Calculated properties

formula  system  theory  remark  Ta contribution to the conduction band minimum [%]  CBM spin splitting (minority − majority) [eV]
InGaZnO₄ in the R3m structure with 25% Ta occupancy of the In positions (dopant density 3.1×10²¹ cm⁻³)  crystal with Ga and Zn in separate layers, periodic array of neutral dopants, at the undoped r2SCAN lattice, no spin-orbit coupling  DFT (r2SCAN)  not checked against measurements; its carriers are neither clearly free nor bound  4.7  0.091
β-Ga2O3 (C2/m) with Ta on 1.67% of the Ga sites (6.3×10²⁰ cm⁻³)  periodic array of neutral dopants, site beside 6 O, at the undoped r2SCAN lattice, no spin-orbit coupling  LAK on r2SCAN geometries  not checked against measurements  21  0.098
hexagonal MoTe₂ (2H, P63/mmc) with 12.5% Ta occupancy of the Mo site (1.6×10²¹ Ta atoms/cm³)  bulk layered crystal, periodic array of neutral dopants, at the undoped r2SCAN+rVV10 lattice, no spin-orbit coupling  TASK on r2SCAN+rVV10 geometries  not checked against measurements  1.7  0.021